First-principles data

Crystal, Symmetry, Case, Method, Remark, Result
orthorhombic Ag2PdSn intermetallic, Pmmn, -, LDA, doubtful: it includes the strain energy of another functional's geometry, formation energy -0.18 eV/atom
HfSnO4, Cmmm, -, PBEsol, -, length of lattice vector a 6.774 Å; cell length b 6.825 Å; lattice parameter c 3.195 Å; calculated density 8.122 g/cm^3; mean nearest-neighbor separation 2.073 Å; shortest interatomic distance 2.068 Å
LiGaS2, P3m1, "(11-20) surface, 3.8 Å film", LDA, -, ionization potential (IP) 6.64 eV
cubic titanium silicide (TiSi), Fm-3m, "(110) slab, t_film = 10.7 Å", PBE, -, D(E) averaged from about 0.2 eV below to about 0.2 eV above EF 0.759 states/eV per atom
orthorhombic Si3GeSn2, Imm2, -, PET-OMat-S (machine-learned potential), -, frequency of the lowest Γ-point optical mode (negative values denote imaginary frequencies) 47.48 cm^-1
triclinic SnSiGe2, P1, "neutral antisite Ge on the Si sublattice (GeSi) (site 3 of 3), 24-atom cell, μi = μi(pure element)", RPBE, doubtful: it includes the strain energy of another functional's geometry, ΔEf 0.01 eV
CuAu-ordered Ga2SbAs, -, "neutral missing Ga atom (VGa), 32-atom cell, μi = μi(pure element)", r2SCAN, -, ΔEf 2.64 eV
HfNi2Sb, P63/mmc, "Nb substituting for Hf, 25% Nb", LDA, -, D(E) averaged from about 0.4 eV below to about 0.4 eV above EF 0.545 states/eV per atom
VCr3O4Br4, -, 2D form, PBE+rVV10L+U, -, ionization potential (IP) 6.15 eV
cubic Al4As3P, P-43m, -, LAK, -, bulk modulus K 78 GPa
tetragonal Ba6SnSiO10, I-42m, -, PBE0, -, calculated bandgap energy 4.13 eV
rhombohedral magnesium zinc telluride (MgZnTe2), R3m, -, PBEsol, -, V/N 30.6 Å³ per atom
rhombohedral Al5PAs4(11-20) slab, R3m, t_film = 8.0 Å, PBE+D3, doubtful: it includes the strain energy of another functional's geometry, surface energy per unit area 0.94 J/m2
rhombohedral Sc2SeTe2, R-3m, "2D form, layer number N = 1", PBE+D3(BJ), -, ionization potential (IP) 5.10 eV
rhombohedral AsP3, R-3m, -, r2SCAN+D3(BJ), "doubtful: differences from other cells or methods may come from unequal k-meshes, smearings or other settings", elastic stiffness constant C44 65.17 GPa
orthorhombic zirconium titanium nitride (ZrTi2N3), Immm, -, r2SCAN, -, D(E) averaged from about 0.4 eV below to about 0.4 eV above EF 0.416 states/eV per atom